Task: estimate the r2SCAN result for the (001) surface of Rb2PaF7 (space group C2/c) (ending in F over F and Rb, from the bulk band edges).
Answer: ionization potential 8.5 eV

Q: What does r2SCAN give for a (100)-oriented Ba₂Sc₂O₅ surface (space group Pbam, No. 55) (O-terminated, with BaSc and O beneath, from the bulk band edges)?
A: The ionization potential is 4.2 eV.

Q: What does HSE06 give for a (100)-oriented cesium aluminum chloride surface (space group Pnma, No. 62) (Cl-terminated, with Cs beneath, from the bulk band edges)?
A: The ionization potential is 8.0 eV.

Q: What does HSE06 give for the (10-11) surface of CaIn2As2 (space group R-3m) (ending in In over As, from the bulk band edges)?
A: The ionization potential is 3.6 eV.

Task: estimate the HSE06 result for the (100) surface of YNiSb (space group F-43m) (ending in YSb over Ni, from the bulk band edges).
Answer: ionization potential 3.4 eV

Task: estimate the r2SCAN result for the (102) surface of SrZnO2 (space group Pnma) (ending in SrO over Sr, from the bulk band edges).
Answer: ionization potential 4.0 eV

Task: estimate the r²SCAN+rVV10 result for a (001)-oriented TeSO₅ surface (space group P-1, No. 2) (terminated by O (out of SO), with O, O, S (out of SO) and O beneath, from the bulk band edges).
Answer: ionization potential 8.9 eV

Q: What does r2SCAN give for a (001)-oriented Zn₃Mn₃O₈ surface (space group C2/m, No. 12) (Zn-terminated, with O beneath, from the bulk band edges)?
A: The ionization potential is 5.3 eV.